When an added P atom (bonded to 1 O at 1.61 Å and 2 Ge at 2.39 to 2.40 Å; 0.6 Å into the Ge from the interface) at a Ge dangling bond (backed by two Ge and one O) with P in place of the Ge (charge 0; 0.6 Å into the Ge from the interface) in a stack of Ge(001)–SiO2 interface is calculated with HSE06 hybrid DFT (remark: one small model of the interface), the ground-state intrinsic atomic orbital charge q_IAO of P is 0.48 e.